Q: What does r2SCAN meta-GGA give for a silicon vacancy defect adjacent to a phosphorus-on-silicon substitution in 3C-SiC (global-minimum configuration found for each charge state) (remark: the spin is unsure; not checked against measurements)?
A: The lowest principal value of the force dipole tensor at defect charge q = 0 (positive when it dilates the crystal) is -1.4 eV, the median of the three elastic dipole tensor eigenvalues for the defect with charge 0 (positive when the crystal tends to expand) is -0.7 eV and the maximum eigenvalue of the elastic dipole tensor Pij for q = 0 (positive = expansive) is 1.3 eV.

Q: What does HSE06 hybrid DFT give for a silicon vacancy defect adjacent to a titanium-on-hafnium substitution in zircon-type HfSiO4 (global-minimum configuration found for each charge state) (remark: the supercell may bias an open shell's anisotropy; not checked against measurements)?
A: The lowest principal value of the force dipole tensor at defect charge q = -1, Fermi level at the top of the valence band (positive when it dilates the crystal) is 0.2 eV, the elastic dipole tensor, middle principal component, q = -1, EF at VBM, positive if the defect expands the lattice is 5.6 eV and the highest principal component of the elastic dipole tensor, P_max (charge state -1, Fermi level at the valence band maximum, positive for expansion of the host) is 8.9 eV.

Task: estimate the HSE06 hybrid DFT result for Au on Si's site next to B on Si's site in diamond cubic Si in Fd-3m (in its lowest form at each charge) (remark: the spin is unsure; the pair may not be bound).
Answer: lowest principal value of the force dipole tensor at defect charge q = -1, Fermi level at the top of the valence band (positive when it dilates the crystal) -9.0 eV, elastic dipole tensor, middle principal component, q = -1, EF at VBM, positive if the defect expands the lattice -9.0 eV and highest principal component of the elastic dipole tensor, P_max (charge state -1, Fermi level at the valence band maximum, positive for expansion of the host) -6.6 eV

Task: estimate the DD-r2SCAN result for a lanthanum-on-aluminum substitution adjacent to a germanium-on-aluminum substitution in alpha-Al2O3 (global-minimum configuration found for each charge state) (remark: not checked against measurements).
Answer: lowest principal value of the force dipole tensor at defect charge q = -1, Fermi level at the top of the valence band (positive when it dilates the crystal) 23.9 eV, elastic dipole tensor, middle principal component, q = -1, EF at VBM, positive if the defect expands the lattice 61.0 eV and highest principal component of the elastic dipole tensor, P_max (charge state -1, Fermi level at the valence band maximum, positive for expansion of the host) 66.4 eV

Q: What does r2SCAN meta-GGA give for a zirconium-on-aluminum substitution adjacent to an yttrium-on-aluminum substitution in wurtzite AlN (global-minimum configuration found for each charge state) (remark: not checked against measurements)?
A: The lowest principal value of the force dipole tensor at defect charge q = -1, Fermi level at the top of the valence band (positive when it dilates the crystal) is 12.6 eV, the elastic dipole tensor, middle principal component, q = -1, EF at VBM, positive if the defect expands the lattice is 40.3 eV and the highest principal component of the elastic dipole tensor, P_max (charge state -1, Fermi level at the valence band maximum, positive for expansion of the host) is 41.7 eV.

Q: What does r2SCAN meta-GGA give for S on O's site next to a vacancy of Si in alpha-quartz SiO2 in P3221 (in its lowest form at each charge) (remark: depends on the cell's size; not checked against measurements)?
A: The lowest principal value of the force dipole tensor at defect charge q = -2, Fermi level at the top of the valence band (positive when it dilates the crystal) is -10.9 eV, the elastic dipole tensor, middle principal component, q = -2, EF at VBM, positive if the defect expands the lattice is 3.8 eV and the highest principal component of the elastic dipole tensor, P_max (charge state -2, Fermi level at the valence band maximum, positive for expansion of the host) is 7.5 eV.